crystal  theory  result
(11-21) grain boundary of ruthenium  r2SCAN (VASP, on a learned potential's structure, mesh ang: 32)  specific grain-boundary energy 1.02 J/m²
Tl migration along O-Si⁴⁺-O at the Si(001)/SiO$_2$ interface under +5.0% strain (model A, around site 30, Si-O-Si angles 161° and 154°)  r2SCAN (VASP, on a learned potential's structure, mesh: 2)  net energy change on hopping 0.116 eV; migration energy barrier 0.264 eV
As for Si in plane 4 (site 1, with 4 Si as neighbours) at a contact of amorphous Ti0.50Si0.50 on Si, sample 11  DFT (r2SCAN)  volume change on adding the dopant 2.38 Å³; residual energy (dopant removed) 0.00086 eV; residual volume change after dopant removal (absolute value) 0.16 Å³
adsorbed oxygen on a single-layer Pd skin on Ru(0001) (slab strained by +0.8%)  PET-MAD (a learned potential)  adsorption energy of oxygen at a coverage of 1/4 ML -1.80 eV; energy of adsorption of additional oxygen from 1/4 up to 1/2 monolayer coverage -1.12 eV; differential O adsorption energy from 1/2 to 1 ML 0.128 eV; surface-normal vibrational wavenumber of O at 1/4 ML 457 1/cm